Calculated properties

With r2SCAN, we obtain for Sn3Ge2SiC2 (Pm) a cell volume per atom of 21 Å^3/atom. Calculations on MoPd3 (I4/mmm) with mBEEF yield a DOS near EF (about ±0.4 eV) of 0.732 states/eV per atom.